Formula  Symmetry  System  Functional  Remark  Result
CaCu9Cd2  P4/mbm, #127  r2SCAN-optimized geometry  r2SCAN  -  ballistic conductance per area (across the (001) plane) 0.594 ×10¹⁵ S/m²; ballistic conductance per area (across the (100) plane) 0.700 ×10¹⁵ S/m²; ballistic conductance per area (across the (110) plane) 0.682 ×10¹⁵ S/m²; ballistic conductance per area (across the (101) plane) 0.630 ×10¹⁵ S/m²; ballistic conductance per area (across the (111) plane) 0.659 ×10¹⁵ S/m²
tetragonal SrTiO3  I4/mcm  Mn on Ti's site, net spin 4 μB at charge -1 and 5 μB at charge -2  HSE06 + one-dimensional multiphonon theory  depends on the cell's size; may include a distortion of the host itself; such values missed their lab check badly, and real capture can be far faster  direct multiphonon capture cross-section at 300 K (electron capture at charge -1) 1.2e-17 cm²; direct multiphonon capture cross-section at 150 K (electron capture at charge -1) 5.1e-18 cm²; direct multiphonon capture cross-section at 450 K (electron capture at charge -1) 1.9e-17 cm²; direct multiphonon capture coefficient at 300 K (electron capture at charge -1) 1.4e-10 cm³/s; activation energy of the capture cross-section near 300 K (electron capture at charge -1) 0.03 eV
F-covered GaN(0001) having three F atoms for each four uppermost Ga  -  etch step *GaF2 + *N + HF(g) + H2O(g) → *GaF2-F + *N-H + H2O(g), where F is shared with Ga (HF splitting its H-F bond over GaF2 and N, with H2O as the proton's relay), surface area of 1.05 nm² per cell  r2SCAN+rVV10  other bonds change too; the polar slab has an unscreened field  zero-point correction to the reaction energy (from the separated reactants to the separated products) 0.13 eV
Ge  Fd-3m, #227  N interstitial at the Lomer dislocation, Burgers vector 1/2⟨110⟩, line along ⟨110⟩, glide plane (001), core structure: 5/7 ring, one defect per 16.1 Å of line  r2SCAN  the crystal between the cell's cores is strongly sheared  distance from N to its nearest atom (in the bulk, charge +1) 1.81 Å; Löwdin charge of N (in the bulk, charge +1) -0.83 e
amorphous multicomponent oxide with In, Ga and Zn cations in a mole ratio of 1:1:2  -  Zn atom (bonded to 4 O; to 5 O without the defect; 2.61 Å from the defect) at interstitial H (charge -1; as a hydroxyl; nearest metals Zn at 2.5 Å, Zn at 2.6 Å, Zn at 2.6 Å, Zn at 2.6 Å and In at 2.7 Å)  HSE06 on r2SCAN geometries  such values missed their lab check; a learned potential made the glass; it may ionize in a larger cell; metals trap two of the electrons, and in HSE06 such forms are almost never as stable as charge +1; includes a lasting rearrangement of the glass; the sign means little, as η is near 1  quadrupole coupling C_Q of ⁶⁷Zn 22.9 MHz
CH3NC(CH3)(O)NCH2* dissociation into CH3NC(CH3)O* and CH2N* on Co(0001)  -  -  harmonic transition-state theory on r2SCAN+rVV10//rev-vdW-DF2  the same calculation in rev-vdW-DF2 missed its lab check on barriers  log10 of the forward rate constant in s⁻¹ (200 °C) 8.2; log10 of the forward rate constant in s⁻¹ (300 °C) 9.2; log10 of the forward rate constant in s⁻¹ (400 °C) 9.8; log10 of the backward rate constant in s⁻¹ (300 °C, per site at unit coverages) -3.8
MgO  Fm-3m  Pt on Mg's site, charge +1, spin 1/2, about D4h symmetry  HSE06  -  net spin on all the Mg atoms 0.01 electrons; net spin on all the O atoms 0.38 electrons; net spin on all the Pt atoms 0.61 electrons
a-InGaZnO4  -  In atom (with a share of the trapped electrons; neighbours O at 2.10, 2.28 and 2.30 Å; nearest metal Zn at 2.63 Å; 2.08 Å from the defect) at an O vacancy holding one H (charge -1; as H on metal; the missing O was bonded to 2 In and 2 Zn; nearest metals Zn at 1.8 Å, Zn at 2.0 Å, In at 2.1 Å, In at 2.6 Å and Zn at 3.8 Å)  LAK on r2SCAN geometries  such values missed their lab check, which had only other elements; a learned potential made the glass; it may ionize in a larger cell; metals trap two of the electrons, and in HSE06 such forms are almost never as stable as charge +1  quadrupole coupling C_Q of ¹¹⁵In -464 MHz; field-gradient asymmetry η 0.23
CC(O)CHC(CF2)O on η2-CuAl(001) with mixed Al/Cu termination (cell axes ordered b < c < a)  -  -  rev-vdW-DF2  -  net Bader charge on the adsorbate -3.52 e; work function change on adsorption (one adsorbate per 1.23 nm²) 0.71 eV; highest harmonic wavenumber of the adsorbate 3098 cm-1
Mo  Im-3m, #229  cleavage along a (100) plane decorated with B interstitials, boron sheet concentration 2.52/nm², equivalent to 1 in every 4 primitive planar cells, neutral supercell, split at an interlayer distance of 1.58 Å  r2SCAN  r2SCAN probably overstates the clean faces' magnetism  largest atomic magnetic moment (at a rigid opening of 1.4 Å) 0.50 μB; largest atomic magnetic moment (at a rigid opening of 2.2 Å) 0.78 μB; largest atomic magnetic moment (rigidly separated, far apart) 0.78 μB
SiH(NMe2)3 adsorbed on aminated monoclinic HfO2(001), with 3.8 bridging NH2 and 3.8 bridging OH per nm²  -  undissociated, 0.95 molecules/nm²  ωB97M-V//r2SCAN+rVV10  not checked against measurements; the surface is metastable, as it has a lower form  adsorption energy (negative if bound) -1.00 eV
gaseous MgCp2  -  name: bis(cyclopentadienyl)magnesium  CCSD(T)//ωB97X-D3(BJ)  not checked against measurements  vertical ionization energy 8.23 eV; adiabatic ionization energy 8.02 eV
HfSiO4  I41/amd, #141  Si_{Hf}–Al_{Si} center, charge 0, spin 1/2, about C1 symmetry, nucleus: O with 1 Si at 1.78 Å and 1 Al at 1.87 Å, with the most spin  HSE06  a lower, rearranged state exists  principal ¹⁷O hyperfine value (smallest in size) -0.96 MHz; principal ¹⁷O hyperfine value (middle in size) -1.76 MHz; principal ¹⁷O hyperfine value (largest in size) -255 MHz; core-polarization part of the isotropic ¹⁷O hyperfine coupling 71.3 MHz
a 3-layer stack of MoS2 in AbA BaB AbA stacking  -  sites lettered from the bottom, anions in capitals  rev-vdW-DF2  not checked against measurements; this method probably binds layers somewhat too strongly  interlayer binding energy (per interface) 22.74 meV/Å²
free-standing (001) slab of polar orthorhombic (Pca21) Hf0.5Zr0.5O2 with 6 cation layers  -  polar axis c, Hf and Zr in alternate planes, 1×2 cell, with 2 × (OH⁻ added on the positive face and H⁺ added on the negative face), doped with 1 N for O and 1 F for O per 53 Å² cell, dopants in the outermost cation layer at the polarization's positive face  LDA on r2SCAN+rVV10 geometries  not checked against measurements; includes a lasting rearrangement of the host; sensitive to the arrangement of H  change on doping in the vacuum-level step (polarization's positive face minus polarization's negative face) -0.52 eV
outward migration of atomic fluorine at the silicon-terminated (021) surface of ZrSi2  -  cell axes with c < a < b, F density 1.6 nm⁻², from the best site ≤ 2.58 Å beneath the surface to the best surface site  r2SCAN+rVV10 + harmonic transition-state theory on rescaled rev-vdW-DF2 geometries and vibrations  not checked against measurements  log10 of the rate constant in s⁻¹ (200 °C) 8.6; log10 of the rate constant in s⁻¹ (300 °C) 9.3; log10 of the rate constant in s⁻¹ (400 °C) 9.8